Calculated properties

- α-Al2O3, Mg_{Al}–Mg_{Al}, charge 0, spin 1, about Ci symmetry, nucleus: Al with 6 O at 1.83 to 2.01 Å, 1.84 Å from the atom with the most spin, mean of 2 alike: PBEsol on HSE06 geometries quadrupole coupling eQVzz/h of ²⁷Al 3.47 MHz, net spin on the atom (in its Voronoi cell) -0.004 electrons
- w-AlN, Zn_{Al}–Zn_{Al}, charge +1, spin 3/2, about Cs symmetry, nucleus: Al with 4 N at 1.88 to 1.89 Å, 3.73 Å from the atom with the most spin, mean of 2 alike: PBEsol on HSE06 geometries quadrupole coupling eQVzz/h of ²⁷Al -2.11 MHz, net spin on the atom (in its Voronoi cell) 0.004 electrons